Compound; Case; Functional; Remark; Quadrupole coupling C_Q of ⁷¹Ga [MHz]; Field-gradient asymmetry η
amorphous InGaZnO4 cooled from the melt at 3 K/ps; Ga atom (bonded to 4 O at 1.82 to 1.88 Å) (the lower in coupling of 2 such), non-defective cell, melt-quench realization 8; DFT-r2SCAN; "such values missed their lab check; a learned potential made the glass"; -15.2; 0.51